Simulation summary

TM gives TaPt6Sn (P4/mmm) a density of states N(E) averaged over approximately E$_F$ ± 0.2 eV of 0.520 states/eV per atom. PBEsol+D3(BJ) predicts that Bi-IV (-3% uniaxial strain along [010]) has a density of states N(E) averaged over approximately E$_F$ ± 0.2 eV of 0.547 states/eV per atom.